Computed values

Compound & Case & Method & Remark & Reaction enthalpy at 298 K [eV] \\
\hline
reaction MoBr4(g) + CH3OH(g) → Mo(s) + CO(g) + 4 HBr(g) & - & CCSD(T) with measured sublimation enthalpies & - & 0.78 \\
reaction Ru(PhEt)(chd)(g) → Ru(s) + PhEt(g) + C6H6(g) + H2(g) & PhEt: ethylbenzene, chd: 1,3-cyclohexadiene & ωB97M(2) with measured sublimation enthalpies & the same calculation in ωB97M-V missed its lab check & -0.40 \\
reaction RhCp(CO)2(g) + 1/2 chd(g) → Rh(s) + 1/2 C6H6(g) + CpH(g) + 2 CO(g) & chd: 1,3-cyclohexadiene & CCSD(T) with measured sublimation enthalpies & - & 0.62 \\